Simulation summary

reaction CCHCHC(CH)CHC* + O* → CCHCHC(C)CHC* + OH* on the Rh(111) surface | r2SCAN+rVV10//rev-vdW-DF2 (remark: the same calculation in rev-vdW-DF2 missed its lab check; the slab's lower magnetic state isn't used) | activation energy relative to the separately adsorbed reactants 1.57 eV
reaction BH3* + Cl* → BH2* + HCl* on the Cu(111) surface | r2SCAN+rVV10//rev-vdW-DF2 (remark: the same calculation in rev-vdW-DF2 missed its lab check; the top lies below the separated reactants or products) | activation energy relative to the separately adsorbed reactants 1.93 eV
reaction RuF5* + H* → RuF4* + HF* on the Ru(0001) surface | optB88-vdW//rev-vdW-DF2 (remark: the same calculation in rev-vdW-DF2 missed its lab check; probably too high; only an estimate, as no saddle converged) | activation energy relative to the separately adsorbed reactants 1.42 eV
reaction Al(N(CH3)2)* + H* → Al* + HN(CH3)2* on Al-terminated Al3Ta(110) | optB88-vdW//rev-vdW-DF2 (remark: the same calculation in rev-vdW-DF2 missed its lab check; a lower minimum lies just before the saddle) | activation energy relative to the separately adsorbed reactants 1.03 eV
surface reaction N(CH3)2(ads) + H2O(ads) → HN(CH3)2(ads) + OH(ads) on Mo(321) | r2SCAN+rVV10//rev-vdW-DF2 (remark: the same calculation in rev-vdW-DF2 missed its lab check) | activation energy relative to the separately adsorbed reactants 0.54 eV
reaction SiCl* + H* → HCl* + Si* on Si-terminated hexagonal MoSi2(10-11) | optB88-vdW//rev-vdW-DF2 (remark: the same calculation in rev-vdW-DF2 missed its lab check) | activation energy relative to the separately adsorbed reactants 1.79 eV
surface reaction Ta(NH)I(ads) + H(ads) → Ta(NH)(ads) + HI(ads) on N-terminated ε-TaN(10-11) | rev-vdW-DF2 (remark: this method missed its lab check; only an estimate, as no saddle converged; the top lies below the separated reactants or products) | activation energy relative to the separately adsorbed reactants 2.23 eV
reaction of adsorbed cyclo[CCHCH(O)CHCH] with adsorbed O to adsorbed cyclo[CCCH(O)CHCH] and OH on Ir(211) | optB88-vdW//rev-vdW-DF2 (remark: the same calculation in rev-vdW-DF2 missed its lab check) | activation energy relative to the separately adsorbed reactants 1.60 eV
reaction C2H5* + O* → C2H4* + OH* on the Co(0001) surface | r2SCAN+rVV10//rev-vdW-DF2 (remark: the same calculation in rev-vdW-DF2 missed its lab check) | activation energy relative to the separately adsorbed reactants 0.93 eV
the reaction Mo(N(CH3)2)2N* + H* → Mo(N(CH3)2)N* + HN(CH3)2* on Mo/N-terminated β-Mo2N(001) | r2SCAN+rVV10//rev-vdW-DF2 (remark: the same calculation in rev-vdW-DF2 missed its lab check; the saddle is only one stage's, and another may be higher; DFT didn't follow the whole path) | activation energy relative to the separately adsorbed reactants 1.64 eV
reaction CH2CHC(O)CHCHCHC* + O* → CH2CHC(O)CHCCHC* + OH* on the Ni(111) surface | r2SCAN+rVV10//rev-vdW-DF2 (remark: the same calculation in rev-vdW-DF2 missed its lab check; close to its periodic image, so may depend on the cell's size) | activation energy relative to the separately adsorbed reactants 1.45 eV
conversion of adsorbed Al(CH3)2 and adsorbed TiI4 into adsorbed Al(CH3)2I and adsorbed TiI3 on Al-terminated Al3Ti(110) | r2SCAN+rVV10//rev-vdW-DF2 (remark: the same calculation in rev-vdW-DF2 missed its lab check; may include the slab's own magnetism; the saddle is only one stage's, and another may be higher; DFT didn't follow the whole path; further bonds break past the saddle) | activation energy relative to the separately adsorbed reactants 0.18 eV
WCl5* + SiI3* → WCl4* + SiClI3* step on the (112) surface of tetragonal WSi2 with Si termination | rev-vdW-DF2 (remark: this method missed its lab check; a much lower path may exist; a reactant or product has no intact minimum; further bonds break past the saddle) | activation energy relative to the separately adsorbed reactants 1.12 eV
reaction W(CH3)F5* + H* → WF5* + CH4* on the W(110) surface | r2SCAN+rVV10//rev-vdW-DF2 (remark: the same calculation in rev-vdW-DF2 missed its lab check; only an estimate, as no saddle converged) | activation energy relative to the separately adsorbed reactants 0.12 eV
the reaction Ni(acac)* + H* → Ni* + Hacac* on Ni/Si-terminated NiSi(111), Hacac: acetylacetone (enol), acac: acetylacetonate | optB88-vdW//rev-vdW-DF2 (remark: the same calculation in rev-vdW-DF2 missed its lab check; the barrier may be far too high, as the path may not begin at the reactant's lowest pose) | activation energy relative to the separately adsorbed reactants 1.60 eV
reaction Ti(N(CH3)2)2* + H* → Ti(N(CH3)2)* + HN(CH3)2* on Si-terminated TiSi(210) (axes b < c < a) | RPBE//rev-vdW-DF2 (remark: a lower minimum lies just before the saddle; only an estimate, as no saddle converged) | activation energy relative to the separately adsorbed reactants 0.95 eV
the reaction TiCl4* + Si* → TiCl3* + SiCl* on Si-terminated C54-TiSi2(111) precovered with 8.8 Si per nm², 1.36 nm² cell | optB88-vdW//rev-vdW-DF2 (remark: the same calculation in rev-vdW-DF2 missed its lab check on clean surfaces' barriers; the barrier may be too low, as DFT didn't follow the whole path; DFT didn't follow the whole path) | activation energy relative to the separately adsorbed reactants 0.20 eV
elementary step AlH(CH3)2Cl* + Rh(CO)2* → Al(CH3)2Cl* + RhH(CO)2* on Al/Rh-terminated RhAl(110) | RPBE//rev-vdW-DF2 (remark: a bond is so stretched that an adsorbate may be little more than its pieces; the saddle has no imaginary mode on a rigid slab; the barrier may be far too high, as the path may not begin at the reactant's lowest pose) | activation energy relative to the separately adsorbed reactants 0.88 eV
the reaction AlCl* + H* → Al* + HCl* on Al-terminated θ-CuAl2(001) | RPBE//rev-vdW-DF2 (remark: only an estimate, as no saddle converged) | activation energy relative to the separately adsorbed reactants 1.07 eV
SiF* + H* → HF* + Si* on an Si-terminated CoSi2(111) slab | RPBE//rev-vdW-DF2 | activation energy relative to the separately adsorbed reactants 2.32 eV
reaction TiNF* + H* → TiN* + HF* on N/Ti-terminated TiN(100) | rev-vdW-DF2 (remark: this method missed its lab check; freeing the products takes more than this barrier; a reactant or product has no intact minimum) | activation energy relative to the separately adsorbed reactants 1.87 eV
the reaction RuF5* + AlH3* → AlH3F* + RuF4* on Al-terminated RuAl(100) | RPBE//rev-vdW-DF2 | activation energy relative to the separately adsorbed reactants 0.78 eV